{"compound": "Cd2Zr3O8", "space_group": "C2/m, #12", "method": "PBEsol", "remark": "doubtful", "hole effective mass mh* harmonically averaged over directions [mₑ]": 1.702}
{"compound": "BaMg2SeS2", "space_group": "Immm, #71", "method": "r²SCAN", "E_form [eV per atom]": -1.87}
{"compound": "ordered K0.75Rb0.25TlS", "space_group": "P3m1, #156", "method": "PBEsol", "elastic stiffness constant C33 [GPa]": 26.98, "elastic stiffness constant C44 [GPa]": 9.29, "highest zone-center phonon frequency of the computed cell [cm⁻¹]": 223.0, "mixing enthalpy with respect to P3m1 RbTlS and P3m1 KTlS [meV/atom]": 0.484, "ν_VRH": 0.294, "polycrystalline P-wave velocity [km s⁻¹]": 2.392}
{"compound": "Au3Ga2", "space_group": "P-3m1", "method": "PBEsol", "volumetric mass density [g/cm³]": 13.19, "unit-cell edge length a [Å]": 4.369, "lattice parameter c [Å]": 5.560, "Au-site bond distance averaged over the first neighbor shell [Å]": 2.907}
{"compound": "wurtzite CdSe", "space_group": "P63mc", "system": "+2% biaxial strain in the (10-10) plane", "method": "vdW-DF", "elastic strain energy [meV/atom]": 4.134, "average in-plane stress (tensile positive) [GPa]": 1.109}
{"compound": "MnFe2Ga3", "space_group": "Cmmm, #65", "method": "PBEsol", "K0 [GPa]": 146}
{"compound": "KMgAuSe2", "space_group": "P2/c", "method": "r²SCAN", "computed lowest direct bandgap [eV]": 2.717}
{"compound": "BeGePAs", "space_group": "Cc, #9", "method": "LDA", "electron band mass [mₑ]": 0.32}